formula & symmetry & system & theory & result & experimental value \\
\hline
Ca$_9$Sn$_3$N$_2$ & P$\bar{3}$m1 & (10$\bar{1}$0) facet, half a plane of CaSn termination above 2 Ca & DFT (r2SCAN) & isotropic surface stress f (tensile positive) -0.2 N/m & - \\
chalcopyrite CuAlTe$_2$ & - & - & r2SCAN+rVV10 & distance to the convex hull 0.0 meV/atom; cohesion energy 3.62 eV atom⁻¹; theoretical density 5.31 g/cm^3; formation energy with SOC -0.388 eV atom⁻¹ & density 5.5 g/cm³ (chalcopyrite) \\
Cu$_2$CdSiSe$_2$S$_2$ & C2 & vacancy on the S sublattice & r2SCAN with HSE06 band edges & number of unpaired electrons per defect of charge +2 0.00; number of unpaired electrons per defect of charge 0 0.00; number of unpaired electrons per defect of charge -1 1 & - \\
α-SrCN2 & Pnma & (010) surface, ending in SrCN2 over SrCN2 & DFT (r2SCAN) & energy of occupied surface states above the valence band maximum 0.41 eV; energy of the lowest unoccupied surface state below the CBM 0.42 eV; isotropic surface stress f (tensile positive) -0.2 N/m & - \\